First-principles data

Crystal & Space group & System & Method & Remark & Result \\
\hline
an extra O atom in amorphous Ir45Ta55 & - & in one cell, at the highest saddle of the easiest endless path, with nearby atoms Ta 1.96, Ta 2.00, Ta 2.01, Ir 2.19 Å away & r²SCAN & a learned potential made the glass & q_Bader(O) -1.22 e; partial atomic volume Ω_O (rough estimate) 8.7 Å³; largest displacement magnitude among host atoms (on Ta) 0.49 Å \\
3C-GaP & - & interstitial arsenic (As_i), ground-state configuration along the migration path & GGA-PBEsol & a rival form or path lies close; not checked against measurements & relaxation volume in charge state -1 with the Fermi level at the valence band maximum 25.0 Å³; ΔV_rel (q = -1, EF = EC) 28.4 Å³ \\
[Cr(C2H3O2)(H2O)5]²⁺ dissolved in water & - & octahedral, quartet, ligand bound by 1 carboxyl O; ligand, in any protonation state: acetate & ωB97M-V/SMD//B3LYP-D4 with no outer waters & - & HOMO energy level (E_HOMO) -10.814 eV; lowest virtual orbital energy εL (possibly a diffuse state) -0.162 eV; continuum solvation free energy ΔG_solv -943.2 kJ mol⁻¹; μ (center-of-mass origin) 12.93 D \\
N on O's site in amorphous In-Ga-Zn oxide (In:Ga:Zn = 3:2:1) & - & Fermi level at the conduction band minimum, against ½N2 and ½O2 & r²SCAN & a learned potential made the glass; not checked against measurements, and a related check on crystals missed; a single hole may be bound too weakly & standard deviation of the defect formation energy across sites (q = 0) 0.20 eV \\
SrAg5 & P6/mmm & - & LAK & not checked against measurements & total Fermi surface area, summed over both spins 26.7 Å⁻²; average Fermi velocity 10.2 ×10⁵ m/s; DOS at EF 0.371 states/(eV atom) \\
polar Pca2₁ phase of Hf0.5Zr0.5O2 with 12.5 cat.% Sc and 12.5 cat.% Ta & - & fully relaxed, single Hf12Zr12Sc4Ta4O64 SQS & r2SCAN+rVV10 & - & mean static relative permittivity at constant strain 23.6; static dielectric constant along the long a axis at fixed strain 20.8; clamped static relative permittivity along b 25.6; static dielectric constant along the polar c axis at fixed strain 24.5 \\
basal I2 SF, (0001) plane, in a random A3-type Ru0.917Al0.083 alloy & - & before any segregation & r²SCAN & this method missed its lab check & excess energy of the fault per unit area 450 mJ/m² \\
vacancy-compensated Gd-doped Hf0.5Zr0.5O2 in the antipolar Pbca structure, 6.25% Gd on cation sites, 1.56% V_O on O sites & - & coherent with the (111) plane of the polar phase at -2% biaxial strain, in its own most stable orientation, one SQS supercell (Hf15Zr15Gd2O63) & r2SCAN+rVV10 & - & Bader charge of Gd (average) 2.18 e; Bader charge of Hf (average) 2.72 e; Bader charge of Zr (average) 2.68 e; Bader charge of O (average) -1.36 e \\
unpassivated silicon (100) in the p(2×2) tilted-dimer structure & - & C atom (bonded to 3 H and N; one of 8 alike) of intact adsorbed Sn(NMe2)4, 0.85 nm⁻² coverage & PBEsol ΔSCF on r2SCAN+rVV10 geometries & its lab check passed, but had no case like this; at best metastable, as a reacted form is lower & carbon 1s ionisation energy referred to the adsorbate-free surface's vacuum level after calibration against a single measured line 290.15 eV \\
clean Ge(001)-2×1 & - & neutral P atom on Ge's site, 1.28 nm² cell & r2SCAN+rVV10 & - & bond-averaged d(P–host) for P in the surface atomic layer 2.38 Å; avg. P-host bond length (P in atomic layer 2) 2.42 Å; mean length of the P atom's bonds to the host (in the third atomic layer (between the dimer rows)) 2.44 Å; mean length of the P atom's bonds to the host (in the third atomic layer (under a dimer row)) 2.38 Å; mean length of the P atom's bonds to the host (in the fourth atomic layer (between the dimer rows)) 2.44 Å; mean length of the P atom's bonds to the host (in the fourth atomic layer (under a dimer row)) 2.39 Å \\
ferroelectric orthorhombic HfO2 & - & silicon replacing hafnium next to a hafnium vacancy defect (SiHf–VHf), ground-state configuration along the migration path & r²SCAN & a rival form or path lies close; not checked against measurements & algebraically smallest eigenvalue of Pij, the elastic dipole tensor, in the -4 charge state with EF at the valence-band edge (positive if the crystal expands) 11.6 eV; P2 (principal elastic dipole components ordered P1 ≤ P2 ≤ P3, positive = expansive), q = -4, EF = E_VBM 17.1 eV; largest principal elastic dipole component, q = -4, Fermi level referenced to and set at the VBM (positive sign for lattice dilation) 23.4 eV \\
unsupported 5-cation-layer ZrO2 (111) slab cleaved from the centrosymmetric orthorhombic Pbcn phase & - & top and bottom surfaces each with 2 H2O added per 48 Å², Miller indices of the 5.0 × 5.6 × 5.2 Å cell & r2SCAN+rVV10 & not checked against measurements; the Pbcn crystal isn't quite a minimum; it may have no barrier to the lower form; sensitive to the arrangement of H; only metastable & magnitude of the vacuum-level step across the film 0.00 eV; ionisation potential shift relative to the clean slab (measured from the bulk valence band maximum, averaged over the two faces) 0.08 eV \\